{"formula": "the gas-phase dissociation Mg(NH2)2⁻ → Mg(NH2) + NH2⁻", "xc": "ωB97M-V//ωB97X-D3(BJ)", "remark": "not checked against measurements", "energy change on dissociation at 0 K [eV]": 3.04}
{"formula": "gas-phase cleavage of the parent ion SFBr⁺ into the fragment ion SF⁺ and atomic Br", "xc": "ωB97M-V//ωB97X-D3(BJ)", "remark": "not checked against measurements", "energy change on dissociation at 0 K [eV]": 2.92}
{"formula": "gas-phase unimolecular decomposition of the Mo(CO)5(OH2) cation to the Mo(CO)4(OH2) cation and neutral CO", "xc": "ωB97M-V//ωB97X-D3(BJ)", "remark": "not checked against measurements; far from the other functionals", "energy change on dissociation at 0 K [eV]": 1.32}
{"formula": "gas-phase dissociation ZnMe(O2CH)⁺ → ZnMe + O2CH⁺ (rearranged)", "xc": "ωB97M-V//ωB97X-D3(BJ)", "remark": "not checked against measurements", "energy change on dissociation at 0 K [eV]": 2.28}
{"formula": "gas-phase dissociation ZrMeCl2⁺ → ZrMeCl + Cl⁺", "xc": "ωB97M-V//ωB97X-D3(BJ)", "remark": "not checked against measurements; a ground state's spin is unsure", "energy change on dissociation at 0 K [eV]": 11.08}
{"formula": "the gas-phase dissociation HfCl(NH2)2⁺ → Hf(NH2)2⁺ + Cl", "xc": "ωB97M-V//ωB97X-D3(BJ)", "remark": "not checked against measurements", "energy change on dissociation at 0 K [eV]": 5.10}
{"formula": "the gas-phase dissociation TaHCl2⁻ → TaCl2 + H⁻", "xc": "ωB97M-V//ωB97X-D3(BJ)", "remark": "not checked against measurements; a ground state's spin is unsure", "energy change on dissociation at 0 K [eV]": 3.48}
{"formula": "gas-phase dissociation HfCp2(NH2)2⁺ → HfCp(NH2)2 + Cp⁺", "xc": "ωB97M-V//ωB97X-D3(BJ)", "remark": "not checked against measurements", "energy change on dissociation at 0 K [eV]": 5.09}
{"formula": "reaction BI⁻(g) → B(g) + I⁻(g)", "xc": "ωB97M-V//ωB97X-D3(BJ)", "remark": "not checked against measurements", "energy change on dissociation at 0 K [eV]": 0.98}
{"formula": "gas-phase dissociation MoCpF2⁺ → MoCpF + F⁺", "xc": "ωB97M-V//ωB97X-D3(BJ)", "remark": "not checked against measurements; a ground state's spin is unsure", "energy change on dissociation at 0 K [eV]": 15.15}
{"formula": "gas-phase unimolecular decomposition of the ZrF(OH) cation to the ZrF cation and neutral OH", "xc": "ωB97M-V//ωB97X-D3(BJ)", "remark": "not checked against measurements", "energy change on dissociation at 0 K [eV]": 5.59}
{"formula": "the gas-phase dissociation GeCl3(NC4H8)⁻ → GeCl3⁻ + NC4H8", "case": "ligand: pyrrolidino", "xc": "ωB97M-V//ωB97X-D3(BJ)", "remark": "not checked against measurements", "energy change on dissociation at 0 K [eV]": 0.57}
{"formula": "V(OH)4⁻(g) → V(OH)3(g) + OH⁻(g)", "xc": "ωB97M-V//ωB97X-D3(BJ)", "remark": "not checked against measurements", "energy change on dissociation at 0 K [eV]": 3.57}
{"formula": "gas-phase dissociation AlCl(NEt2)⁻ → AlCl + NEt2⁻", "xc": "ωB97M-V//ωB97X-D3(BJ)", "remark": "not checked against measurements", "energy change on dissociation at 0 K [eV]": 2.86}
{"formula": "gas-phase dissociation HfCl4(SMe2)⁺ → HfCl4 + Me2S⁺", "xc": "ωB97M-V//ωB97X-D3(BJ)", "remark": "not checked against measurements", "energy change on dissociation at 0 K [eV]": 0.32}
{"formula": "gas-phase reaction SiBrI3⁻ → SiBrI2⁻ + I", "xc": "ωB97M-V//ωB97X-D3(BJ)", "remark": "not checked against measurements", "energy change on dissociation at 0 K [eV]": 1.24}
{"formula": "CCl + H⁺ dissociation channel of isolated CHCl⁺", "xc": "ωB97M-V//ωB97X-D3(BJ)", "remark": "not checked against measurements", "energy change on dissociation at 0 K [eV]": 7.68}
{"formula": "gas-phase fragmentation of the PtO(OH)2⁻ anion to O⁻ and neutral Pt(OH)2", "xc": "ωB97M-V//ωB97X-D3(BJ)", "remark": "not checked against measurements; unsure, as CCSD(T) disagrees; a ground state's spin is unsure", "energy change on dissociation at 0 K [eV]": 4.13}
{"formula": "the gas-phase dissociation AlH3⁺ → AlH2⁺ + H", "xc": "ωB97M-V//ωB97X-D3(BJ)", "remark": "not checked against measurements", "energy change on dissociation at 0 K [eV]": 0.23}
{"formula": "gas-phase reaction SiFClBrI⁻ → SiClBrI⁻ + F", "xc": "ωB97M-V//ωB97X-D3(BJ)", "remark": "not checked against measurements", "energy change on dissociation at 0 K [eV]": 4.43}
{"formula": "gas-phase dissociation MeSO3H⁺ → CH3SO3⁺ (rearranged) + H", "case": "parent molecule: methanesulfonic acid", "xc": "ωB97M-V//ωB97X-D3(BJ)", "remark": "not checked against measurements", "energy change on dissociation at 0 K [eV]": 2.32}
{"formula": "gas-phase unimolecular decomposition of the IrF2(NH2) cation to the IrF2 cation and neutral NH2", "xc": "ωB97M-V//ωB97X-D3(BJ)", "remark": "not checked against measurements", "energy change on dissociation at 0 K [eV]": 4.12}
{"formula": "CHCl2 + F⁺ dissociation channel of isolated CHFCl2⁺", "xc": "ωB97M-V//ωB97X-D3(BJ)", "remark": "not checked against measurements", "energy change on dissociation at 0 K [eV]": 10.82}
{"formula": "the gas-phase dissociation InEtCl⁺ → InEt + Cl⁺", "xc": "ωB97M-V//ωB97X-D3(BJ)", "remark": "not checked against measurements", "energy change on dissociation at 0 K [eV]": 9.06}